Simulation summary

Crystal & Method & Remark & Result \\
\hline
Ca$_4$Sb$_2$O(001) on top of SrTe(100) & r2SCAN+rVV10 & - & work of separation W$_{sep}$ 0.991 J m-2; shortest interatomic distance across the interface 3.11 Å; interface dipole potential step ΔV 0.180 eV \\
W(110) deposited on HfO$_2$($\bar{1}$11) (baddeleyite structure) & r2SCAN+rVV10 & this method failed a lab check: a work of adhesion's change between two substrates & work of separation W$_{sep}$ 1.93 J m-2; effective work of adhesion min(W$_{sep}$, 2γ_metal) 1.93 J m-2; wetting angle θ 120 degrees \\
Nb$_3$B$_4$(001) on top of AuSn$_4$(010) & r2SCAN+rVV10 & - & work of separation W$_{sep}$ 2.76 J m-2; shortest interatomic distance across the interface 2.73 Å; CPD -0.426 eV \\
NdPdBi(110) on top of AlAsO$_4$(01$\bar{1}$2) & r2SCAN+rVV10 & - & work of separation W$_{sep}$ 1.88 J m-2; shortest interatomic distance across the interface 2.29 Å; interface dipole potential step ΔV -2.29 eV \\
Fm-3m DyH2(111) on F-43m GaN(110) & r2SCAN+rVV10 & this method failed a lab check: work of separation & work of separation W$_{sep}$ 2.15 J m-2 \\
InGaP$_2$(001) [zincblende (100)] on top of AgAuF$_4$(100) & r2SCAN+rVV10 & - & work of separation W$_{sep}$ 2.35 J m-2; shortest interatomic distance across the interface 1.78 Å; interface dipole potential step ΔV -1.17 eV \\
BaS(100) on top of KCl(100) & r2SCAN+rVV10 & - & work of separation W$_{sep}$ 0.595 J m-2; shortest interatomic distance across the interface 3.18 Å; interface dipole potential step ΔV 0.113 eV \\
MgSiN$_2$(010) on top of GaF$_3$(01$\bar{1}$2) & r2SCAN+rVV10 & - & work of separation W$_{sep}$ 2.11 J m-2; shortest interatomic distance across the interface 1.73 Å; interface dipole potential step ΔV -2.60 eV \\
TeO$_3$(10$\bar{1}$1) on top of ZnF$_2$(100) & r2SCAN+rVV10 & - & work of separation W$_{sep}$ 1.77 J m-2; shortest interatomic distance across the interface 1.88 Å; interface dipole potential step ΔV 1.75 eV \\
Dy(10$\bar{1}$0) on top of ZnSe(110), fit 2 & r2SCAN+rVV10 & this method failed a lab check: work of separation & work of separation W$_{sep}$ 1.97 J m-2 \\
Al(100) on top of ErMg(100) & r2SCAN+rVV10 & - & work of separation W$_{sep}$ 2.42 J m-2; shortest interatomic distance across the interface 2.90 Å; CPD 1.21 eV \\
MgCu$_2$(111) on top of Al(111) & r2SCAN+rVV10 & - & work of separation W$_{sep}$ 3.42 J m-2; shortest interatomic distance across the interface 2.50 Å; CPD 0.410 eV \\